DFT results

Ti8Mn2CoRh5 (space group I4/mmm) by GGA-PBEsol -> mean atomic volume 13.8 A^3/atom